Fe2 O6 Pb1 Sn1 [P4/mmm, tetragonal] / PBEsol+U / electronic density of states near the Fermi level (within about 0.2 eV): 0.340 states/eV per atom / highest spin magnetic moment among all atomic sites: 4.083 μ_B